Calculated properties

Q: What does PBEsol give for V2Ir3Zn (P4/mmm)?
A: The theoretical bandgap is 0.00 eV.

Q: What does HSE06@PBE give for La₂Y₃LuO₉ (P3m1, no. 156) (uniaxial strain ∥ [0001]: -3.6%)?
A: The theoretical bandgap is 5.61 eV.

Q: What does PBEsol+D3 give for CCl₂F₂ (Fdd2, no. 43) (at 1 gigapascals)?
A: The theoretical bandgap is 5.76 eV.

Task: estimate the HSE06 result for Zn₃Hg₂S₄Te (Imm2, no. 44).
Answer: theoretical bandgap 0.64 eV

Q: What does r²SCAN give for BaYPb (I4/mmm, no. 139)?
A: The theoretical bandgap is 0.00 eV.

Q: What does HSE06 give for RhC6N6H3 (P-31m) (+2.4% biaxial strain in the (0001) plane)?
A: The theoretical bandgap is 7.08 eV.

Task: estimate the EV93 result for NbMoF6 (Fm-3m).
Answer: theoretical bandgap 0.00 eV

Task: estimate the PBEsol+DMFT result for BaSrRh2O6 (P3m1) (+1.2% biaxial strain in the (0001) plane).
Answer: theoretical bandgap 0.00 eV

Q: What does LDA give for LiAlO₂ (R3m, no. 160)?
A: The theoretical bandgap is 2.02 eV.

Q: What does TPSSh give for AgC2N3 (Cmcm)?
A: The theoretical bandgap is 3.81 eV.

Q: What does HSE12 give for ordered AlP₀.₂Sb₀.₈ (R3m, no. 160) ((0001)-plane biaxial strain: +1.5%, cell clamped out of plane)?
A: The theoretical bandgap is 1.08 eV.

Task: estimate the HSE06 result for MgCoPd₂B (P4/mmm, no. 123).
Answer: theoretical bandgap 0.00 eV